Calculated properties

Compound, Case, Functional, Remark, Result
"attack by H₂O₂, with retention of its O–O bond, that ruptures the Ge–O bond of a Ge(OH)F₂-OGe(OH)₃ cluster representing GeO₂ in aqueous medium", "3 additional explicit water molecules, 1 M etchant, associative mechanism", ωB97M-V/SMD//B3LYP-D4, this method missed its lab check, "overall free-energy barrier ΔG‡ (25 °C, largest climb from the reactants or any earlier minimum) 28.9 kJ mol⁻¹; log10 k (Eyring, per bond, k in s⁻¹, 25 °C, 1 M etchant) 7.7; log10 of the bimolecular Eyring rate constant per bond (L mol⁻¹ s⁻¹, 25 °C, dilute limit) 8.0"
amorphous In-Ga-Zn oxide (In:Ga:Zn = 5:1:6), "O atom (neighbours Zn at 1.92 Å (which has 4 O), In at 2.15 Å (5 O), In at 2.25 Å (6 O), In at 2.33 Å (6 O)), defect-free, quenched sample 4, 1 eV broadening, energy scale calibrated to ZnO's measured peak", r²SCAN with a full core hole, such values missed their lab check; a learned potential made the glass, "E_onset (O K-edge, σ = 0.25 Mb) 531.70 eV; E_centroid (O K-edge XAS, 528–548 eV) 538.24 eV; 1st peak energy in O K-XANES (of 3 peaks) 533.5 eV; position of the 2nd of 3 oxygen K-edge absorption peaks 539.0 eV; energy position of peak 3 of 3 in the O K-edge absorption spectrum 545.0 eV"